trigonal Ag₂CuSn (P3m1), at 8 GPa
functional: PBE
density of states within about 0.4 eV of the Fermi energy: 0.330 states/eV per atom

WMoTe4 (Pm)
functional: r2SCAN
density of states within about 0.4 eV of the Fermi energy: 0.287 states/eV per atom